{"compound": "VCrRh6", "space_group": "P-6m2", "method": "r²SCAN", "nearest neighbours (Cr–Rh) [Å]": 2.63, "nearest neighbours (V–Rh) [Å]": 2.64}